rev-vdW-DF2 run on adsorbed C atom on C-precovered Rh(111), precoverage 4.0 × 10¹⁴ cm⁻², surface cell area 1.01 nm² finished: minimum adsorbate–surface C–Rh distance = 1.89 Å